First-principles data

1. LaMg2AuSn in I4mm: PBEsol + SOC plasma frequency along the a axis 3.5 eV, Drude plasma energy ħω_p in the c direction 2.2 eV
2. PrBi2O4I in P4/mmm: DFT (r2SCAN) (remark: 4f levels left out) energy above the hull (EAH) 0.0 meV atom⁻¹, ρ 8.00 g/cc, SOC-corrected formation energy -1.922 eV/atom
3. Sr2RuNbO6 in I4/m, T = 600 K: DFT (r2SCAN) lattice component of thermal conductivity (κl) 2.4 W/(m K), kL (no isotope scattering) 2.4 W/(m K), lattice thermal conductivity at a grain size of 100 nm 2.3 W/(m K), lattice thermal diffusivity 0.77 mm²/s, volumetric heat capacity at constant volume 3.10 MJ/(m³ K), heat-capacity-weighted phonon–phonon linewidth in per cent of frequency 6.2
4. SrCuScTe2Se in Cmcm: r²SCAN+rVV10 and r²SCAN average longitudinal optical (LO) phonon energy 25 meV
5. CoSnO3 in R3c: r²SCAN+U root mean square atomic displacement (Co, ∥ c, 298 K) 0.077 Å, r.m.s. amplitude of thermal vibration of Co transverse to the c-axis at T = 298 K 0.065 Å, root mean square atomic displacement (Sn, ∥ c, 298 K) 0.057 Å, r.m.s. amplitude of thermal vibration of Sn transverse to the c-axis at T = 298 K 0.054 Å, root mean square atomic displacement (O, ∥ c, 298 K) 0.079 Å, r.m.s. amplitude of thermal vibration of O transverse to the c-axis at T = 298 K 0.070 Å
6. RhV3O9 in C2/c, p-type transport: HSE06 + SOC thermopower at 600 K for a doping level of 1e+18 cm⁻³ 751 μV K⁻¹, thermopower at 600 K for a doping level of 1e+19 cm⁻³ 552 μV K⁻¹, thermopower at 600 K for a doping level of 1e+20 cm⁻³ 353 μV K⁻¹, thermopower at 600 K for a doping level of 1e+21 cm⁻³ 147 μV K⁻¹
7. Bi2Ga2Cr2O9 in Pbam: r²SCAN+U (remark: has imaginary modes; without LO-TO splitting) maximum zone-center phonon frequency (no LO-TO splitting) 864 cm⁻¹
8. LaCrSe3 in Pnma: DFT (r2SCAN) √⟨u²⟩ per Cartesian component for La at 0 K 0.037 Å, √⟨u²⟩ per Cartesian component for Cr at 0 K 0.042 Å, √⟨u²⟩ per Cartesian component for Se at 0 K 0.041 Å
9. SrTe2 in I4/mcm: r²SCAN+rVV10 √⟨u²⟩ per Cartesian component for Sr at 0 K 0.046 Å, √⟨u²⟩ per Cartesian component for Te at 0 K 0.042 Å
10. stannite-type Cu2ZnSiSe4, T = 600 K: DFT (r2SCAN) third- to second-order force ratio F3/F2 in percent at classical thermal displacements 29, percent 4-phonon contribution to τ⁻¹ of heat-carrying phonons 24, off-diagonal contribution to lattice thermal conductivity in percent 7
11. Mg3SeS2 in Immm, p-type transport: HSE06 + SOC thermopower at 600 K for a doping level of 1e+18 cm⁻³ 655 μV K⁻¹, thermopower at 600 K for a doping level of 1e+19 cm⁻³ 456 μV K⁻¹, thermopower at 600 K for a doping level of 1e+20 cm⁻³ 261 μV K⁻¹, thermopower at 600 K for a doping level of 1e+21 cm⁻³ 98 μV K⁻¹
12. MnP-type PdSi, T = 300 K: DFT (r2SCAN) third- to second-order force ratio F3/F2 in percent at classical thermal displacements 19, percent 4-phonon contribution to τ⁻¹ of heat-carrying phonons 8, off-diagonal contribution to lattice thermal conductivity in percent 2
13. Y(NH3)(BH4)3 in Cmc21, electrons: r²SCAN + SOC thermopower at 300 K for a doping level of 1e+18 cm⁻³ -565 μV K⁻¹, thermopower at 300 K for a doping level of 1e+19 cm⁻³ -368 μV K⁻¹, thermopower at 300 K for a doping level of 1e+20 cm⁻³ -179 μV K⁻¹, thermopower at 300 K for a doping level of 1e+21 cm⁻³ -34 μV K⁻¹
14. InNbF6 in Fm-3m: DFT (r2SCAN) E_form -3.00 eV/atom
15. K2Mo2O7 in P-1: DFT (r2SCAN) potassium phonon band centre 121 cm⁻¹, molybdenum phonon band centre 279 cm⁻¹, oxygen phonon band centre 436 cm⁻¹
16. SrCaMgP2 in Cmc21: DFT (r2SCAN) index of refraction for a-polarized light 2.671, refractive index for light polarized along the b axis 2.650, refractive index nc (E ∥ c) 2.665